Relaxed structures from a DFT study of N2H4 adsorbed on Mo(321) precovered with 2.4 (Cp) per nm²

They can include metastable forms and reference structures, such as a clean host or a free molecule. Learned potentials proposed many of the starting structures, and made any amorphous part.

A slab (C20H24Mo99N2), relaxed in rev-vdW-DF2 with the first 45 atoms held:
145
Lattice="13.6343 0 0 -5.9991 12.2436 0 0 0 25" pbc="T T F"
Mo 0 0 6
Mo 2.363 1.36 6
Mo 4.727 2.721 6
Mo 7.09 4.081 6
Mo 9.453 5.442 6
Mo -1.818 6.802 6
Mo 0.545 8.162 6
Mo 2.909 9.523 6
Mo 5.272 10.883 6
Mo 9.271 0.291 6.841
Mo 11.635 1.652 6.841
Mo 0.364 3.012 6.841
Mo 2.727 4.373 6.841
Mo 5.09 5.733 6.841
Mo 7.453 7.093 6.841
Mo -3.818 8.454 6.841
Mo -1.454 9.814 6.841
Mo 0.909 11.175 6.841
Mo 4.908 0.583 7.683
Mo 7.272 1.943 7.683
Mo 9.635 3.304 7.683
Mo -1.636 4.664 7.683
Mo 0.727 6.025 7.683
Mo 3.09 7.385 7.683
Mo 5.454 8.745 7.683
Mo 7.817 10.106 7.683
Mo -3.454 11.466 7.683
Mo 0.545 0.875 8.525
Mo 2.909 2.235 8.525
Mo 5.272 3.595 8.525
Mo 7.635 4.956 8.525
Mo 9.998 6.316 8.525
Mo -1.272 7.677 8.525
Mo 1.091 9.037 8.525
Mo 3.454 10.397 8.525
Mo 5.817 11.758 8.525
Mo 9.817 1.166 9.366
Mo 12.18 2.526 9.366
Mo 0.909 3.887 9.366
Mo 3.272 5.247 9.366
Mo 5.636 6.608 9.366
Mo 7.999 7.968 9.366
Mo -3.272 9.328 9.366
Mo -0.909 10.689 9.366
Mo 1.454 12.049 9.366
Mo 3.091 0.112 10.208
Mo 5.452 1.478 10.214
Mo 7.817 2.839 10.219
Mo 10.182 4.196 10.224
Mo -1.09 5.562 10.219
Mo 1.267 6.917 10.221
Mo 3.638 8.286 10.207
Mo 5.994 9.639 10.226
Mo -5.269 10.995 10.211
Mo 3.462 3.126 11.042
Mo -0.712 8.571 11.036
Mo 12.389 0.416 11.055
Mo 1.105 1.774 11.072
Mo 5.834 4.491 11.07
Mo 8.181 5.846 11.061
Mo -3.069 7.214 11.06
Mo 1.668 9.937 11.065
Mo 4.022 11.305 11.085
Mo 7.997 0.703 11.88
Mo 10.385 2.071 11.889
Mo -0.908 3.425 11.933
Mo 1.46 4.776 11.869
Mo 3.811 6.135 11.868
Mo 6.168 7.494 11.868
Mo 8.529 8.85 11.858
Mo -2.723 10.2 11.895
Mo -0.355 11.569 11.857
Mo 3.668 0.985 12.749
Mo 6.011 2.331 12.748
Mo 10.71 5.098 12.735
Mo 1.851 7.777 12.732
Mo -4.669 11.833 12.74
Mo 8.396 3.716 12.775
Mo -0.514 6.437 12.775
Mo 4.205 9.162 12.793
Mo 6.6 10.512 12.765
Mo 12.855 1.26 13.533
Mo 1.63 2.595 13.495
Mo 3.951 4.028 13.532
Mo 8.685 6.754 13.5
Mo -2.576 8.102 13.47
Mo -0.17 9.468 13.523
Mo 4.552 12.2 13.46
Mo 6.289 5.324 13.564
Mo 2.155 10.776 13.572
Mo 8.577 1.578 14.195
Mo -0.347 4.323 14.223
Mo 6.76 8.329 14.244
Mo 6.193 0.233 14.28
Mo 2.004 5.572 14.311
Mo 4.375 7.041 14.288
Mo -2.103 11.034 14.327
Mo -4.48 9.786 14.413
Mo 10.869 2.938 14.48
H -5.484 12.066 15.424
N 0.24 0.83 15.526
H 2.28 0.931 15.544
N 1.486 1.607 15.555
C 5.075 4.362 15.603
C 1.035 9.851 15.571
H -2.816 7.397 15.734
C -3.68 8.091 15.74
C 3.589 4.458 15.798
C 8.533 7.555 15.786
C -0.449 9.917 15.801
H 5.592 3.439 15.873
H 1.572 8.942 15.853
C 1.586 11.171 15.929
C 5.647 5.662 15.972
H 9.035 4.729 16.082
C 3.319 5.878 16.213
C 7.782 8.79 16.214
C -0.743 11.322 16.24
H 2.624 11.309 16.243
C 9.867 4.059 16.27
C 11.243 4.42 16.336
H -1.985 5.43 16.28
H 6.679 5.778 16.303
H -0.891 9.069 16.335
H -0.266 0.955 16.414
H 1.523 2.173 16.414
H 3.118 3.642 16.358
C 4.6 6.541 16.435
H 8.356 6.639 16.376
C 0.525 12.024 16.418
C 9.76 2.641 16.477
C -3.604 9.352 16.478
C 12.002 3.23 16.575
H 6.738 8.772 16.582
H 8.828 2.1 16.692
C 11.091 2.131 16.664
C 8.698 9.785 16.714
H -0.56 3.214 16.787
H 2.455 6.146 16.838
H 11.33 1.093 16.884
H -1.577 11.574 16.907
H -2.716 9.759 16.951
H 6.665 0.63 17.088
H 4.747 7.401 17.089
H 8.4 10.655 17.297

A slab (C20H24Mo99N2), relaxed in rev-vdW-DF2 with the first 45 atoms held:
145
Lattice="13.6343 0 0 -5.9991 12.2436 0 0 0 25" pbc="T T F"
Mo 0 0 6
Mo 2.363 1.36 6
Mo 4.727 2.721 6
Mo 7.09 4.081 6
Mo 9.453 5.442 6
Mo -1.818 6.802 6
Mo 0.545 8.162 6
Mo 2.909 9.523 6
Mo 5.272 10.883 6
Mo 9.271 0.291 6.841
Mo 11.635 1.652 6.841
Mo 0.364 3.012 6.841
Mo 2.727 4.373 6.841
Mo 5.09 5.733 6.841
Mo 7.453 7.093 6.841
Mo -3.818 8.454 6.841
Mo -1.454 9.814 6.841
Mo 0.909 11.175 6.841
Mo 4.908 0.583 7.683
Mo 7.272 1.943 7.683
Mo 9.635 3.304 7.683
Mo -1.636 4.664 7.683
Mo 0.727 6.025 7.683
Mo 3.09 7.385 7.683
Mo 5.454 8.745 7.683
Mo 7.817 10.106 7.683
Mo -3.454 11.466 7.683
Mo 0.545 0.875 8.525
Mo 2.909 2.235 8.525
Mo 5.272 3.595 8.525
Mo 7.635 4.956 8.525
Mo 9.998 6.316 8.525
Mo -1.272 7.677 8.525
Mo 1.091 9.037 8.525
Mo 3.454 10.397 8.525
Mo 5.817 11.758 8.525
Mo 9.817 1.166 9.366
Mo 12.18 2.526 9.366
Mo 0.909 3.887 9.366
Mo 3.272 5.247 9.366
Mo 5.636 6.608 9.366
Mo 7.999 7.968 9.366
Mo -3.272 9.328 9.366
Mo -0.909 10.689 9.366
Mo 1.454 12.049 9.366
Mo 3.088 0.117 10.201
Mo 5.453 1.484 10.207
Mo 7.82 2.841 10.216
Mo 10.192 4.192 10.221
Mo -1.084 5.558 10.223
Mo 1.278 6.915 10.232
Mo 3.639 8.282 10.227
Mo 5.996 9.633 10.233
Mo -5.277 10.994 10.219
Mo -0.699 8.573 11.035
Mo 12.381 0.414 11.057
Mo 1.093 1.78 11.072
Mo 3.467 3.14 11.074
Mo 5.846 4.508 11.065
Mo 8.208 5.862 11.056
Mo -3.055 7.225 11.062
Mo 1.667 9.938 11.075
Mo 4.014 11.301 11.088
Mo -2.703 10.209 11.848
Mo 7.989 0.697 11.875
Mo 10.376 2.059 11.895
Mo -0.913 3.408 11.937
Mo 1.453 4.786 11.901
Mo 3.795 6.126 11.917
Mo 6.178 7.502 11.897
Mo 8.514 8.84 11.906
Mo -0.366 11.581 11.86
Mo 3.651 0.966 12.742
Mo 10.725 5.073 12.746
Mo 1.833 7.789 12.739
Mo -4.684 11.817 12.71
Mo 6.008 2.353 12.771
Mo 8.413 3.692 12.753
Mo -0.501 6.433 12.782
Mo 4.216 9.132 12.799
Mo 6.542 10.488 12.778
Mo 6.352 5.36 13.449
Mo 8.694 6.693 13.448
Mo -2.581 8.079 13.446
Mo 12.847 1.238 13.535
Mo 1.656 2.61 13.506
Mo 3.97 3.944 13.461
Mo -0.196 9.481 13.517
Mo 4.543 12.187 13.469
Mo 2.134 10.787 13.572
Mo 8.549 1.565 14.191
Mo -0.391 4.3 14.21
Mo 4.381 6.928 14.215
Mo -4.441 9.715 14.226
Mo 6.15 0.261 14.285
Mo -2.157 11.02 14.32
Mo 10.86 2.925 14.491
Mo 1.995 5.557 14.486
Mo 6.74 8.301 14.506
H -5.329 12.059 15.295
N 0.289 0.769 15.502
N 1.464 1.647 15.578
C 0.931 9.906 15.573
H 2.31 1.053 15.687
C -0.558 9.96 15.791
H 1.453 9.008 15.886
H 9.206 4.97 15.959
C 1.472 11.225 15.957
C 9.893 4.163 16.199
C 7.896 9.291 16.241
H 6.129 10.709 16.232
C -0.862 11.354 16.242
H -1.029 9.118 16.311
H -4.85 9.976 16.321
H 2.507 11.368 16.279
H -0.199 0.741 16.411
H 1.366 2.26 16.396
C 9.52 2.785 16.379
C 11.303 4.274 16.4
H -1.778 5.215 16.413
C 3.408 5.797 16.414
C 2.533 6.927 16.397
H 2.84 7.969 16.369
C 6.518 9.703 16.367
C 0.4 12.062 16.437
H 8.485 2.428 16.497
H 4.499 5.804 16.458
C 1.194 6.453 16.506
H 0.298 7.068 16.523
C 7.958 7.878 16.522
C 2.611 4.619 16.55
C 1.238 5.024 16.627
H 8.87 7.291 16.595
C 10.712 2.057 16.718
C 11.798 2.97 16.731
H 3.02 3.618 16.667
C 5.751 8.548 16.68
C 6.638 7.43 16.771
H 10.763 0.994 16.943
H 0.399 4.396 16.921
H 4.689 8.543 16.899
H -1.712 11.576 16.9
H -0.819 2.73 17.029
H 6.37 6.407 17.021
H 6.526 0.688 17.084

A slab (C20H24Mo99N2), relaxed in rev-vdW-DF2 with the first 45 atoms held:
145
Lattice="13.6343 0 0 -5.9991 12.2436 0 0 0 25" pbc="T T F"
Mo 0 0 6
Mo 2.363 1.36 6
Mo 4.727 2.721 6
Mo 7.09 4.081 6
Mo 9.453 5.442 6
Mo -1.818 6.802 6
Mo 0.545 8.162 6
Mo 2.909 9.523 6
Mo 5.272 10.883 6
Mo 9.271 0.291 6.841
Mo 11.635 1.652 6.841
Mo 0.364 3.012 6.841
Mo 2.727 4.373 6.841
Mo 5.09 5.733 6.841
Mo 7.453 7.093 6.841
Mo -3.818 8.454 6.841
Mo -1.454 9.814 6.841
Mo 0.909 11.175 6.841
Mo 4.908 0.583 7.683
Mo 7.272 1.943 7.683
Mo 9.635 3.304 7.683
Mo -1.636 4.664 7.683
Mo 0.727 6.025 7.683
Mo 3.09 7.385 7.683
Mo 5.454 8.745 7.683
Mo 7.817 10.106 7.683
Mo -3.454 11.466 7.683
Mo 0.545 0.875 8.525
Mo 2.909 2.235 8.525
Mo 5.272 3.595 8.525
Mo 7.635 4.956 8.525
Mo 9.998 6.316 8.525
Mo -1.272 7.677 8.525
Mo 1.091 9.037 8.525
Mo 3.454 10.397 8.525
Mo 5.817 11.758 8.525
Mo 9.817 1.166 9.366
Mo 12.18 2.526 9.366
Mo 0.909 3.887 9.366
Mo 3.272 5.247 9.366
Mo 5.636 6.608 9.366
Mo 7.999 7.968 9.366
Mo -3.272 9.328 9.366
Mo -0.909 10.689 9.366
Mo 1.454 12.049 9.366
Mo 3.094 0.115 10.201
Mo 5.454 1.479 10.213
Mo 7.817 2.841 10.219
Mo 10.18 4.196 10.226
Mo -1.092 5.559 10.216
Mo 1.268 6.917 10.22
Mo 3.639 8.286 10.21
Mo 5.994 9.64 10.232
Mo -5.275 10.997 10.207
Mo 3.464 3.129 11.035
Mo -0.711 8.567 11.034
Mo 12.384 0.421 11.057
Mo 1.101 1.777 11.064
Mo 5.836 4.493 11.072
Mo 8.182 5.849 11.065
Mo -3.067 7.216 11.062
Mo 1.671 9.934 11.073
Mo 4.024 11.301 11.088
Mo 7.998 0.7 11.883
Mo 10.378 2.065 11.89
Mo -0.917 3.422 11.935
Mo 1.455 4.779 11.865
Mo 3.815 6.138 11.869
Mo 6.176 7.497 11.884
Mo 8.531 8.855 11.871
Mo -2.714 10.201 11.869
Mo -0.354 11.569 11.857
Mo 3.662 0.986 12.742
Mo 6.008 2.336 12.745
Mo 10.714 5.086 12.741
Mo 1.855 7.775 12.736
Mo -4.677 11.872 12.697
Mo 8.396 3.71 12.777
Mo -0.511 6.435 12.776
Mo 4.227 9.158 12.81
Mo 6.6 10.499 12.781
Mo 12.849 1.259 13.545
Mo 1.626 2.611 13.476
Mo 3.955 4.024 13.523
Mo 8.692 6.75 13.5
Mo -2.569 8.09 13.481
Mo -0.186 9.46 13.517
Mo 4.559 12.187 13.457
Mo 6.294 5.33 13.558
Mo 2.143 10.761 13.582
Mo 8.553 1.555 14.192
Mo -0.357 4.313 14.224
Mo 6.184 0.227 14.276
Mo 2 5.575 14.299
Mo 4.388 7.037 14.3
Mo -4.426 9.77 14.298
Mo -2.136 11.041 14.306
Mo 6.773 8.32 14.358
Mo 10.849 2.907 14.488
H -5.288 12.096 15.286
N 0.341 0.812 15.508
N 1.508 1.69 15.559
C 5.043 4.341 15.609
C 0.951 9.811 15.582
H 2.363 1.114 15.688
C 3.558 4.431 15.79
C 8.533 7.293 15.823
C -3.8 8.04 15.769
C -0.536 9.899 15.798
H 5.563 3.417 15.874
H -2.836 7.507 15.857
H 1.476 8.898 15.872
C 1.515 11.126 15.94
C 5.609 5.64 15.986
H 8.529 6.24 16.126
H 8.67 4.233 16.216
C 3.279 5.849 16.202
C -0.812 11.303 16.241
H 1.399 2.346 16.343
H 3.088 3.611 16.343
H -2.554 5.471 16.294
H 6.634 5.749 16.335
H -1.009 9.062 16.322
H 2.553 11.252 16.258
H -0.112 0.774 16.434
C 9.638 3.76 16.352
C 10.9 4.403 16.371
C 4.553 6.515 16.439
C 7.551 8.213 16.432
C -4.002 9.325 16.45
C 0.461 11.99 16.424
C 9.842 2.348 16.506
C 11.913 3.397 16.528
C 11.254 2.125 16.631
H 9.059 1.609 16.719
H -0.663 3.608 16.731
C 8.234 9.457 16.691
H 11.696 1.158 16.847
H 2.406 6.114 16.817
H -3.228 9.912 16.939
H -1.65 11.556 16.904
H 6.606 0.602 17.084
H 4.68 7.381 17.089
H 6.717 7.877 17.054
H 7.774 10.292 17.221

A slab (C20H24Mo99N2), relaxed in rev-vdW-DF2 with the first 45 atoms held:
145
Lattice="13.6343 0 0 -5.9991 12.2436 0 0 0 25" pbc="T T F"
Mo 0 0 6
Mo 2.363 1.36 6
Mo 4.727 2.721 6
Mo 7.09 4.081 6
Mo 9.453 5.442 6
Mo -1.818 6.802 6
Mo 0.545 8.162 6
Mo 2.909 9.523 6
Mo 5.272 10.883 6
Mo 9.271 0.291 6.841
Mo 11.635 1.652 6.841
Mo 0.364 3.012 6.841
Mo 2.727 4.373 6.841
Mo 5.09 5.733 6.841
Mo 7.453 7.093 6.841
Mo -3.818 8.454 6.841
Mo -1.454 9.814 6.841
Mo 0.909 11.175 6.841
Mo 4.908 0.583 7.683
Mo 7.272 1.943 7.683
Mo 9.635 3.304 7.683
Mo -1.636 4.664 7.683
Mo 0.727 6.025 7.683
Mo 3.09 7.385 7.683
Mo 5.454 8.745 7.683
Mo 7.817 10.106 7.683
Mo -3.454 11.466 7.683
Mo 0.545 0.875 8.525
Mo 2.909 2.235 8.525
Mo 5.272 3.595 8.525
Mo 7.635 4.956 8.525
Mo 9.998 6.316 8.525
Mo -1.272 7.677 8.525
Mo 1.091 9.037 8.525
Mo 3.454 10.397 8.525
Mo 5.817 11.758 8.525
Mo 9.817 1.166 9.366
Mo 12.18 2.526 9.366
Mo 0.909 3.887 9.366
Mo 3.272 5.247 9.366
Mo 5.636 6.608 9.366
Mo 7.999 7.968 9.366
Mo -3.272 9.328 9.366
Mo -0.909 10.689 9.366
Mo 1.454 12.049 9.366
Mo 3.091 0.124 10.196
Mo 5.451 1.486 10.216
Mo 7.823 2.836 10.228
Mo 10.186 4.194 10.228
Mo -1.084 5.551 10.223
Mo 1.276 6.922 10.224
Mo 3.638 8.273 10.231
Mo 5.999 9.634 10.224
Mo -5.274 10.994 10.204
Mo -3.062 7.206 11.042
Mo 12.375 0.422 11.053
Mo 1.105 1.782 11.079
Mo 3.466 3.154 11.083
Mo 5.839 4.505 11.066
Mo 8.209 5.859 11.065
Mo -0.694 8.573 11.066
Mo 1.655 9.942 11.079
Mo 4.034 11.304 11.064
Mo -2.723 10.202 11.845
Mo 7.996 0.696 11.89
Mo 10.354 2.045 11.916
Mo -0.895 3.415 11.916
Mo 1.423 4.777 11.932
Mo 3.813 6.145 11.905
Mo 6.157 7.488 11.92
Mo 8.565 8.836 11.851
Mo -0.37 11.586 11.868
Mo -0.552 6.423 12.74
Mo -4.706 11.828 12.666
Mo 3.65 0.988 12.764
Mo 6.043 2.335 12.768
Mo 8.358 3.702 12.757
Mo 10.767 5.064 12.759
Mo 1.843 7.773 12.79
Mo 4.189 9.14 12.773
Mo 6.596 10.479 12.761
Mo 2.185 10.818 13.443
Mo 12.856 1.261 13.547
Mo 1.631 2.573 13.538
Mo 3.976 4.01 13.466
Mo 6.318 5.335 13.46
Mo 8.693 6.707 13.454
Mo -2.532 8.123 13.542
Mo -0.216 9.425 13.547
Mo 4.536 12.117 13.457
Mo 6.183 0.181 14.201
Mo 10.899 2.865 14.216
Mo 1.987 5.611 14.227
Mo 6.853 8.339 14.237
Mo -4.471 9.623 14.316
Mo -2.215 11.163 14.255
Mo 8.499 1.509 14.463
Mo -0.423 4.263 14.495
Mo 4.341 6.986 14.492
H -5.43 11.904 15.266
N 0.295 0.654 15.464
H 2.341 0.78 15.481
N 1.536 1.442 15.529
C -1.316 8.748 15.589
C -2.82 8.709 15.814
H -1.856 6.401 16.011
H -0.72 7.92 15.969
C -0.86 10.099 15.973
H 4.317 9.665 16.06
H 6.534 3.112 16.165
C -1.164 5.6 16.225
H 0.864 6.576 16.189
C -3.199 10.104 16.226
C 7.416 2.494 16.318
H 9.049 4 16.3
C 0.271 5.658 16.258
C 5.595 7.821 16.259
C 4.384 8.599 16.265
H 0.166 10.288 16.301
H -0.2 0.679 16.365
H 1.567 1.957 16.416
C 8.757 2.954 16.375
H -3.225 7.88 16.407
H 6.626 8.249 16.378
C -1.975 10.88 16.437
C 7.42 1.064 16.468
C 3.31 7.724 16.546
C 8.788 0.647 16.619
C 9.611 1.813 16.552
C -1.563 4.281 16.57
C 0.747 4.36 16.638
C 5.247 6.461 16.591
H 2.268 8.027 16.602
H 6.534 0.454 16.685
H 10.688 1.815 16.729
C -0.382 3.518 16.811
H 11.056 3.982 16.809
H 1.786 4.082 16.804
H 5.952 5.65 16.755
C 3.834 6.409 16.757
H 3.131 11.877 16.803
H -4.066 10.288 16.877
H 3.27 5.541 17.083
H -1.895 11.754 17.084
H -0.371 2.494 17.172
